{"compound": "monolayer of MoS2, then modified (S replaced by Cl: 8.6 per nm²)", "system": "recoil ejection of MoCl from the surface, kick along the outward normal to the group MoCl as a whole with ligands that it shared with its neighbours, which has 3 Mo-S, 2 Mo-Cl and 2 Cl-Mo bonds to the surface and whose Mo lies 1.97 Å below the highest atom, 1.40 nm² cell at 0 K, one trajectory after a recoil of 12.84 eV, the departing fragment being the kicked atoms with any ligands that hung on them, less any that have broken away", "method": "r²SCAN molecular dynamics", "departing fragment's kinetic energy normal to the surface at 147.56 fs [eV]": 1.96, "departing fragment's kinetic energy normal to the surface at 177.28 fs [eV]": 1.26, "departing fragment's kinetic energy normal to the surface at 219.75 fs [eV]": 0.67, "departing fragment's kinetic energy normal to the surface at 270.71 fs [eV]": 1.05, "departing fragment's kinetic energy normal to the surface at 314.7 fs [eV]": 0.57, "departing fragment's kinetic energy normal to the surface at 369.91 fs [eV]": 0.72}
{"compound": "β-Si3N4(0001) with 6.0 NH2 and 6.0 NH per nm², then modified (NH2 replaced by Cl: 0.7 per nm²)", "system": "recoil ejection of SiCl from the surface, single trajectory, 37.37 eV kick to the whole SiCl group along the outward normal (3 Si-N surface bonds, Si 2.30 Å below the topmost atom), 1.50 nm² cell at 0 K, fragment taken as the kicked atoms with the ligands they carried, less any lost on the way", "method": "r²SCAN molecular dynamics", "departing fragment's kinetic energy normal to the surface at 5.08 fs [eV]": 34.91, "departing fragment's kinetic energy normal to the surface at 10.23 fs [eV]": 30.44, "departing fragment's kinetic energy normal to the surface at 15.46 fs [eV]": 26.65, "departing fragment's kinetic energy normal to the surface at 21.62 fs [eV]": 23.91, "departing fragment's kinetic energy normal to the surface at 26.93 fs [eV]": 22.38, "departing fragment's kinetic energy normal to the surface at 33.24 fs [eV]": 20.56}
{"compound": "rearranged form of amorphous HfO2 with F, then modified (O replaced by 2 F: 1.7 per nm²)", "system": "recoil ejection of HfF from the surface, single trajectory, 16.27 eV kick to the whole HfF group along the outward normal (1 Hf-O and 6 Hf-F surface bonds, Hf 1.76 Å below the topmost atom), 1.19 nm² cell at 0 K, fragment taken as the kicked atoms with the ligands they carried, less any lost on the way", "method": "r²SCAN molecular dynamics", "remark": "may be off, as the trajectory didn't conserve energy well; a learned potential made the glass", "departing fragment's kinetic energy normal to the surface at 143.41 fs [eV]": 3.91, "departing fragment's kinetic energy normal to the surface at 166.9 fs [eV]": 4.59, "departing fragment's kinetic energy normal to the surface at 193.82 fs [eV]": 4.09}
{"compound": "a-SiO₂ surface with 4.1 Si-CH₃ moieties per nm²", "system": "recoil ejection of Si(CH3)2 from the surface, single trajectory, 15.83 eV kick to the whole Si(CH₃)₂ group along the outward normal (2 Si-O surface bonds, Si 2.64 Å below the topmost atom), 1.45 nm² cell at 0 K, fragment taken as the kicked atoms with the ligands they carried, less any lost on the way", "method": "r²SCAN molecular dynamics", "remark": "a learned potential made the glass", "departing fragment's kinetic energy normal to the surface at 7.45 fs [eV]": 13.73, "departing fragment's kinetic energy normal to the surface at 15.94 fs [eV]": 10.57, "departing fragment's kinetic energy normal to the surface at 24.02 fs [eV]": 8.06, "departing fragment's kinetic energy normal to the surface at 35.1 fs [eV]": 6.12, "departing fragment's kinetic energy normal to the surface at 46.32 fs [eV]": 5.61, "departing fragment's kinetic energy normal to the surface at 57.96 fs [eV]": 4.24}
{"compound": "Cl/Al(111) at a coverage of 14.5 atoms/nm²", "system": "recoil ejection of AlCl from the surface, kick along the outward normal to the group fragment of 1 Al and 1 Cl as a whole with ligands that it shared with its neighbours, which has 8 Al-Al and 1 Cl-Al bonds to the surface and whose Al lies 5.68 Å below the highest atom, 0.83 nm² cell at 0 K, one trajectory after a recoil of 11.31 eV, the departing fragment being the kicked atoms with any ligands that hung on them, less any that have broken away", "method": "r²SCAN molecular dynamics", "departing fragment's kinetic energy normal to the surface at 8.97 fs [eV]": 10.71, "departing fragment's kinetic energy normal to the surface at 18.46 fs [eV]": 9.14, "departing fragment's kinetic energy normal to the surface at 28.52 fs [eV]": 6.57, "departing fragment's kinetic energy normal to the surface at 41.18 fs [eV]": 3.58, "departing fragment's kinetic energy normal to the surface at 59.81 fs [eV]": 1.76, "departing fragment's kinetic energy normal to the surface at 83.73 fs [eV]": 1.10}
{"compound": "α-Al₂O₃(0001), initially bare, with O replaced by 2 Cl at 5.1 per nm²", "system": "recoil ejection of AlCl from the surface, kick along the outward normal to the group fragment of 1 Al and 1 Cl as a whole with ligands that it shared with its neighbours, which has 2 Al-O, 2 Al-Cl and 1 Cl-Al bonds to the surface and whose Al lies 4.32 Å below the highest atom, 1.37 nm² cell at 0 K, one trajectory after a recoil of 9.972 eV, the departing fragment being the kicked atoms with any ligands that hung on them, less any that have broken away", "method": "r²SCAN molecular dynamics", "remark": "may be off, as the trajectory didn't conserve energy well", "departing fragment's kinetic energy normal to the surface at 9.49 fs [eV]": 8.25, "departing fragment's kinetic energy normal to the surface at 21.61 fs [eV]": 5.34, "departing fragment's kinetic energy normal to the surface at 35.12 fs [eV]": 3.27, "departing fragment's kinetic energy normal to the surface at 53.47 fs [eV]": 1.53, "departing fragment's kinetic energy normal to the surface at 87.62 fs [eV]": 0.35, "departing fragment's kinetic energy normal to the surface at 124.42 fs [eV]": 0.70}
{"compound": "initially bare Cu(111), then modified (added H: 9.1 per nm²)", "system": "recoil ejection of CuH from the surface, kick along the outward normal to the group CuH as a whole with ligands that it shared with its neighbours, which has 9 Cu-Cu, 1 Cu-H and 2 H-Cu bonds to the surface and whose Cu lies 0.93 Å below the highest atom, 0.66 nm² cell at 0 K, one trajectory after a recoil of 5.359 eV, the departing fragment being the kicked atoms with any ligands that hung on them, less any that have broken away", "method": "r²SCAN molecular dynamics", "departing fragment's kinetic energy normal to the surface at 136.15 fs [eV]": 0.41, "departing fragment's kinetic energy normal to the surface at 188.49 fs [eV]": 0.22}